1. SrMgAg, (100) film, about 9 Å thick (on the ordered crystal's own axes), with Hg for the outermost Ag: HSE12+SOC (remark: doubtful) average DOS within approximately ±0.2 eV of the Fermi level 0.619 states/eV per atom